formula; symmetry; system; functional; remark; result
O1 Ti6; P-31m; uniaxial strain ∥ [11-20]: -1%; HSE06; -; "DOS near EF (about ±0.2 eV) 0.453 states/eV per atom; energy difference ΔE with respect to the unstrained lattice 0.868 meV/atom; uniaxial stress (tension positive) -2.022 GPa"
La3 S2 Se1; P-3m1; -; r2SCAN+SOC; -; DOS near EF (about ±0.2 eV) 0.584 states/eV per atom
ScCuCoGa; F-43m; on the lattice of ScIrCoGa; PBEsol; -; "DOS near EF (about ±0.2 eV) 0.752 states/eV per atom; average Fermi velocity 3.735 10⁵ m/s; maximum site-projected spin moment 0.089 Bohr magnetons; direction-averaged Drude plasma frequency 4.610 eV; direction-averaged ρλ 9.175 10⁻¹⁶ Ω m²; DOS spin polarization near EF -5.77 %"
Au2 Pd2 Zn1; I4/mmm; -; HISS; -; "DOS near EF (about ±0.2 eV) 0.197 states/eV per atom; VRH shear modulus G 40.80 GPa; E_VRH 112.3 GPa; C11 189.3 GPa; C12 119.2 GPa; C13 142.7 GPa"
Cd4 Pb1 S5; I4/mmm; -; r2SCAN; -; DOS near EF (about ±0.2 eV) 0.053 states/eV per atom
Ag1 F1; P6_3/mmc; +1.2% equibiaxial strain in (0001); PBEsol; -; "DOS near EF (about ±0.2 eV) 0.368 states/eV per atom; average Fermi velocity 1.353 10⁵ m/s; energy difference ΔE with respect to the unstrained lattice 0.722 meV/atom; mean biaxial stress (tension positive) 0.655 GPa"
S1 Te1 W1; P-3m1; in the unit cell of HfSTe; r2SCAN+rVV10+SOC; -; DOS near EF (about ±0.2 eV) 0.540 states/eV per atom
LuCuGe; P63mc; -; r2SCAN; -; "DOS near EF (about ±0.2 eV) 0.124 states/eV per atom; direction-averaged Drude plasma frequency 2.196 eV; Drude ħω_p (ab-plane component) 2.465 eV; Drude plasma frequency for light polarized along c 1.522 eV; direction-averaged ρλ 58.93 10⁻¹⁶ Ω m²; ρλ perpendicular to the c-axis 47.83 10⁻¹⁶ Ω m²"
Hf1 N2 Nb1; P6_3/mmc; in the unit cell of HfZrN2; PBEsol; doubtful; DOS near EF (about ±0.2 eV) 0.588 states/eV per atom
Rh2PdZn3; P4/mmm; +1% biaxial strain in the (100) plane; LDA; -; DOS near EF (about ±0.2 eV) 0.441 states/eV per atom
Cu1 S1 Sb1; Pmn2_1; -; WC; -; DOS near EF (about ±0.2 eV) 0.345 states/eV per atom
Al1 B4 P4 Sb1; Imm2; -; r2SCAN; -; "DOS near EF (about ±0.2 eV) 0.022 states/eV per atom; VRH shear modulus G 108.3 GPa; E_VRH 255.1 GPa; ν (Hill average) 0.178; empirically predicted hardness HV 16.36 GPa; longitudinal wave velocity of the polycrystalline aggregate 8.733 km/s"
H1 O2 Pb1 V1; P4/mmm; -; PBEsol; not the ground state; "DOS near EF (about ±0.2 eV) 0.477 states/eV per atom; DOS spin polarization near EF 31.67 %; maximum site-projected spin moment 1.078 Bohr magnetons"
Au1 Ge1 Lu1; P6_3mc; uniaxial strain ∥ [1-100]: +1%; LDA; -; DOS near EF (about ±0.2 eV) 0.204 states/eV per atom
Ti6PtAu; Pm-3; -; MS-B86bl; -; DOS near EF (about ±0.2 eV) 1.096 states/eV per atom
WMoSn; I4/mmm; +0.5% biaxial strain in the (001) plane; r2SCAN; -; "DOS near EF (about ±0.2 eV) 0.302 states/eV per atom; energy difference ΔE with respect to the unstrained lattice 0.975 meV/atom; mean biaxial stress (tension positive) 1.705 GPa"
S1 Sn1 Te1; P-6m2; -; v2-sregTM; -; DOS near EF (about ±0.2 eV) 0.627 states/eV per atom
Ga1 Mg1 Ni1; Amm2; -; r2SCAN; -; DOS near EF (about ±0.2 eV) 0.448 states/eV per atom
Ag2 In1 Sb2 Sn1; R3m; uniaxial strain ∥ [0001]: -2.25%; SCAN; -; DOS near EF (about ±0.2 eV) 0.360 states/eV per atom
Pt3Pd3Ge2Si; Amm2; -; r2SCAN; -; DOS near EF (about ±0.2 eV) 0.246 states/eV per atom
B2 NiAl; Pm-3m; +6.75% shear strain between [001] and [110]; r2SCAN; -; "DOS near EF (about ±0.2 eV) 0.403 states/eV per atom; average Fermi velocity 7.239 10⁵ m/s; energy difference ΔE with respect to the unstrained lattice 23.59 meV/atom; shear stress 9.341 GPa"
Hf2AlN3; Immm; on the lattice of Hf2ZrN3; r2SCAN; -; DOS near EF (about ±0.2 eV) 0.264 states/eV per atom
In1 Mg1 Pt2; P4/mmm; -; MS2; -; DOS near EF (about ±0.2 eV) 0.251 states/eV per atom
Cu1 In1 Pt1 Sc1; F-43m; in the unit cell of ScPtPdIn; LDA; -; "DOS near EF (about ±0.2 eV) 0.518 states/eV per atom; average Fermi velocity 5.582 10⁵ m/s"
Al1 C1 Ta1 Ti1; P6_3mc; -; HSE12s; -; DOS near EF (about ±0.2 eV) 0.290 states/eV per atom
Cu1 Mg1 Ni1 Sn1; F-43m; -; HSE06; -; "DOS near EF (about ±0.2 eV) 0.223 states/eV per atom; average Fermi velocity 11.81 10⁵ m/s; VRH shear modulus G 45.23 GPa; E_VRH 118.7 GPa; C11 133.1 GPa; C12 91.37 GPa"
NiAs-type TiSe; -; +1% equibiaxial strain in (11-20); r2SCAN; -; "DOS near EF (about ±0.2 eV) 0.596 states/eV per atom; energy difference ΔE with respect to the unstrained lattice 2.113 meV/atom; mean biaxial stress (tension positive) 2.141 GPa"
Sr2CuZnO4; P4/mmm; +2% biaxial strain in the (001) plane, other dimensions held; optB88-vdW; -; DOS near EF (about ±0.2 eV) 0.091 states/eV per atom
Au1 Ga1 Mg1 Y1; F-43m; +2% uniaxial deformation along [110], cell otherwise fixed; r2SCAN+SOC; doubtful; DOS near EF (about ±0.2 eV) 0.325 states/eV per atom
Au5 Pt1; Cmmm; -3.6% equibiaxial strain in (100); HISS; -; "DOS near EF (about ±0.2 eV) 0.206 states/eV per atom; energy difference ΔE with respect to the unstrained lattice 17.13 meV/atom; mean biaxial stress (tension positive) -5.692 GPa"
P1 Ti1 V1; Pmmn; -; MS-B86bl; -; DOS near EF (about ±0.2 eV) 0.579 states/eV per atom
Cd1 Cu1 Y2; P4/mmm; -; HSE06; -; "DOS near EF (about ±0.2 eV) 0.538 states/eV per atom; average Fermi velocity 3.760 10⁵ m/s; VRH shear modulus G 32.58 GPa; E_VRH 83.09 GPa; C11 110.3 GPa; C12 26.18 GPa"